Hg2SeTe3Zn2 (#156), (10-10) plane strained biaxially by -2.4%, remaining dimensions unchanged by Stillinger-Weber (force field) (remark: without LO-TO splitting) → highest-frequency Γ mode without LO–TO splitting 285 cm⁻¹
CN3Nb4 (#38) by GGA-PBEsol → density of states N(E) averaged over approximately EF ± 0.2 eV 0.389 states/eV per atom, G_Hill 200.5 GPa, Young's modulus (Voigt–Reuss–Hill average) 498.7 GPa, ν_VRH 0.244, polycrystalline longitudinal sound velocity 8.498 km/s, vt (polycrystal) 4.947 km/s